Calculated properties

Q: What does r²SCAN give for EuTaCrB6 in Imm2?
A: The ΔHf is -0.51 eV atom⁻¹.

Task: estimate the r²SCAN result for Cs2LiVO4 in No. 36.
Answer: ΔHf -2.45 eV atom⁻¹